DFT results

At the DFT-r2SCAN level, Rb₂TeI₂Cl₄ (space group C2/m, monoclinic) shows a D_calc of 3.51 g/cm³, a signed distance to the hull of all other phases (positive above) of 13 meV atom⁻¹ and an atomization energy per atom of 2.55 eV/atom.